Computed values

K2NiF4-type Sr2FeO4, (001) face, 6.2 Å thick film; DFT-PBE; average distance from each atom to its closest neighbor: 2.118 Å; distance between the top and bottom atomic planes of the slab: 3.836 Å; smallest interatomic separation: 1.918 Å
Hf2GeSiTe2 (space group P-4m2), substitutional Ta on the Hf site (Ta_Hf), site fraction 1/8; DFT-r2SCAN; electronic DOS in a window of about ±0.4 eV centered on the Fermi energy: 0.217 states/eV per atom